Hf2PdSb3 [P-4m2] was studied in r2SCAN+SOC, where its DOS within ~0.4 eV of EF equals 0.476 states/eV per atom.

Within r2SCAN, Hf3Zr2C2N3 [I4mm, tetragonal] is found to have a DOS within ~0.4 eV of EF of 0.243 states/eV per atom.

Within HSE06, a Ti_Al^× center (next to 6 Al, 3 Nb and 3 Ti) in Ti5NbAl2C4 [P3m1, trigonal] (supercell size: 48 atoms) is found to have a DOS within ~0.4 eV of EF of 0.284 states/eV per atom.

Within vdW-DF3-opt1, Sn substituting for Si in Co2CuSi2 [P4/mbm] (1 in 12) is found to have a DOS within ~0.4 eV of EF of 0.356 states/eV per atom.

Mg2Pd3Sn2 [R3m, rhombohedral] was studied in HSE12s, where its DOS within ~0.4 eV of EF equals 0.321 states/eV per atom.

Within vdW-DF2, an Ir_La^× center in La3IrNi2Sn3 [P31m, trigonal] (supercell size: 27 atoms) is found to have a DOS within ~0.4 eV of EF of 0.571 states/eV per atom.

A Ni_Au center (4-fold site) in InAu7Ge2 [I4/mmm, tetragonal] (7.14% Ni doping) was studied in SOGGA, where its DOS within ~0.4 eV of EF equals 0.373 states/eV per atom.

A Cl_C center in CV2 [P-3m1, trigonal] (1 of 9 replaced) was studied in HSE06, where its DOS within ~0.4 eV of EF equals 0.423 states/eV per atom.

TaNbMo4P6 [P-6m2, hexagonal] was studied in r2SCAN, where its DOS within ~0.4 eV of EF equals 0.418 states/eV per atom.

Within rev-vdW-DF2, a Pt_Se^× center in Ti3PtSe6 [R-3, rhombohedral] (supercell size: 30 atoms) (remark: doubtful: the average over energy may be far from the value at the Fermi level itself, and can even change the other way) is found to have a DOS within ~0.4 eV of EF of 0.544 states/eV per atom.

Hf2TiVTe8 [C2/m, monoclinic] was studied in LDA, where its DOS within ~0.4 eV of EF equals 0.507 states/eV per atom, its spin polarization around the Fermi energy equals 37.01 % and its highest spin magnetic moment among all atomic sites equals 1.360 μ_B.

Within optB86b-vdW, FeNi6Ge [P4/mmm, tetragonal] is found to have a DOS within ~0.4 eV of EF of 0.841 states/eV per atom, a spin polarization around the Fermi energy of -32.43 % and a highest spin magnetic moment among all atomic sites of 2.843 μ_B.

Zn substituting for Sn (6-fold site) in LaRuSn3 [I4mm] (1 in 15) was studied in r2SCAN, where its DOS within ~0.4 eV of EF equals 0.468 states/eV per atom.

A W_Sc center in ScZrRuIr [F-43m, cubic] (1 of 8 replaced) was studied in PBEsol, where its DOS within ~0.4 eV of EF equals 0.599 states/eV per atom.

Within r2SCAN, a neutral H interstitial in La2Sc2In2O [I4/mmm] (35-atom cell) is found to have a DOS within ~0.4 eV of EF of 0.450 states/eV per atom.

Zn substituting for In in Cd3In [P4/mmm] (under +0.8% of biaxial strain in the (001) plane, 25% Zn) was studied in PBEsol (remark: doubtful), where its DOS within ~0.4 eV of EF equals 0.321 states/eV per atom.